Computed values

We ran harmonic transition-state theory on rev-vdW-DF2 on cyclo[C(CHC)CHCHCHCH]* + * → cyclo[C(CC)CHCHCHCH]* + H* over Mo(110) (remark: this method missed its lab check on barriers) and found that its log10 of the forward rate constant in s⁻¹ (200 °C) is 6.1, its log10 of the forward rate constant in s⁻¹ (300 °C) is 7.4, its log10 of the forward rate constant in s⁻¹ (400 °C) is 8.3 and its log10 of the backward rate constant in s⁻¹ (300 °C, per site at unit coverages) is 4.6.

We ran harmonic transition-state theory on RPBE//rev-vdW-DF2 on the formation of surface-bound C$_{6}$H$_{6}$ and H from adsorbed cyclo[CH$_{2}$CHCHCHCHCH] on Ru(10-15) and found that its log10 of the forward rate constant in s⁻¹ (200 °C) is 8.1, its log10 of the forward rate constant in s⁻¹ (300 °C) is 8.9, its log10 of the forward rate constant in s⁻¹ (400 °C) is 9.5 and its log10 of the backward rate constant in s⁻¹ (300 °C, per site at unit coverages) is 4.5.